Calculated properties

Compound; Symmetry; Case; Theory; Remark; Conduction-band effective mass [m₀]; experiment
ScGaAlN3; Cmcm; -; DFT-PBE; -; 0.46; -
tetragonal SnZnBeGeP₄; I-4; -; DFT (LDA); -; 0.42; -
SrTi2SnO6; P4/mmm; -; DFT (r2SCAN); doubtful; 0.65; -
trigonal Zn₂SSe; P3m1; -1.5% (0001) biaxial strain; PBE+D3; -; 0.14; -
tetragonal SnZr₂Ba₃O₉; P4/mmm; -; DFT-PBE; -; 0.43; -
tetragonal MgNaKF₄; I4mm; -3.6% biaxial strain in (001), no Poisson relaxation; mBJ; -; 0.64; -
orthorhombic tantalum(V) oxide; Pbam; shear strain of +1.12% between the [010] and [100] directions; DFT-PBEsol; -; 0.69; -
MnHfO2Br2; Pmm2; +3.6% uniaxial strain along [010]; rev-vdW-DF2; doubtful; 3.85; -
GeBi2Sb2S7; P3m1; -; rVV10; -; 0.23; -
orthorhombic PAsO₄; Pnma; -; r2SCAN+rVV10; -; 1.21; -
monoclinic GeSi₃O₈; C2; uniaxial strain ε = -1.5% along [010]; GLLB-SC; -; 0.68; -
InGa3P2As2; Pmm2; +1% biaxial strain in the (001) plane, other dimensions held; DFT-PBEsol; -; 0.04; -
orthorhombic SiC₃; Imm2; uniaxial strain ε = +1% along [100]; DFT-PBEsol; -; 0.41; -
tetragonal AlGa₂SbAs₂; I-4m2; -; PBEsol+D3(BJ); -; 0.05; -
cubic cesium silver antimony iodide; Fm-3m; -; LAK; -; 0.21; -
tetragonal sodium tetrafluoroaurate; I4/mcm; +2% (110) biaxial strain; PBE+D3(BJ); doubtful; 2.80; -
tetragonal SnZrCa₂O₆; P4/mmm; -; revPBE; -; 0.31; -
orthorhombic Si₃N₂O₃; Cmc2₁; -; DFT-PBEsol; -; 0.59; -
orthorhombic Hf₃GeO₈; Pmmm; -; DFT-PBEsol; -; 0.35; -
monoclinic TiHf₃S₈; P2/m; -; PBE+D3(BJ); doubtful; 0.67; -
rhombohedral Al₃GaS₆; R3; -; DFT-PBE; -; 0.73; -
orthorhombic Ti₃ZrO₈; Pmmm; -; DFT-PBEsol; -; 0.92; -
rhombohedral AlIn₃O₆; R3; -; DFT-PBE; -; 0.19; -
rhombohedral cadmium metasilicate; R32; -; DFT (r2SCAN); -; 0.29; -
rhombohedral Zn₅Sn₂S₆Se; R3m; -; DFT-PBE; doubtful: the gap is so narrow that the bands may be inverted; 0.87; -
cubic Ti₂BiKO₆; Fm-3m; -; DFT (r2SCAN); -; 0.31; -
Bi2Se3; Pnma; at 3 GPa; r2SCAN+rVV10; -; 0.28; Bi2Se3 (trigonal, R-3m) at ambient pressure: electron mass = 0.15 m_e (density-of-states)
CdF2; -; sheet; WC; -; 0.56; -
ScAl3N4; Pm; -; mBJ; doubtful; 0.42; -
monoclinic Al₃PAs₂; Cc; -; DFT-PBEsol; doubtful; 0.31; -
orthorhombic Ti₂BiLiO₆; Pmm2; -; rSCAN; doubtful; 1.50; -
trigonal Cd₃BeS₂Se₂; P3m1; -; DFT-PBEsol; -; 0.12; -